{"formula": "Pca2_1 Hf0.5Zr0.5O2 (011) slab in vacuum (12 cation layers)", "case": "alternately stacked Hf and Zr planes, polar direction parallel to c, bare faces designated by the polarization of the bulk-truncated slab", "xc": "r2SCAN on r2SCAN+rVV10 geometries", "remark": "not checked against measurements; the film left that phase as it relaxed, and what it became depends on the search", "surface excess energy per unit area relative to the parent crystal, averaged over both sides [J m-2]": 1.505, "total energy relative to the bulk m-phase (P21/c) [meV per cation]": 348.0, "difference in vacuum energy level, positively poled face minus negatively poled face [eV]": 0.00}
{"formula": "Pca2_1 ZrO2 (011) slab in vacuum (8 cation layers)", "case": "biaxially strained by -1.5%, bare surfaces, polar axis [001], surface polarity assigned as cut", "xc": "PBEsol on r2SCAN+rVV10 geometries", "remark": "not checked against measurements; the film left that phase as it relaxed, and what it became depends on the search", "slab excess energy over the equally strained bulk, divided by the combined area of both faces [J m-2]": 1.147, "E_rel (ref. bulk m-phase, P21/c, at zero strain) [meV per cation]": 391.5, "difference in vacuum energy level, positively poled face minus negatively poled face [eV]": 0.00}
{"formula": "Pca2_1 HfO2 (011) slab in vacuum (3 cation layers)", "case": "polar axis along c, clean surfaces, labeled by the as-cut polarization", "xc": "r2SCAN on r2SCAN+rVV10 geometries", "remark": "not checked against measurements; the film left that phase as it relaxed, and what it became depends on the search", "surface excess energy per unit area relative to the parent crystal, averaged over both sides [J m-2]": 1.574, "total energy relative to the bulk m-phase (P21/c) [meV per cation]": 1278.2, "difference in vacuum energy level, positively poled face minus negatively poled face [eV]": -1.48}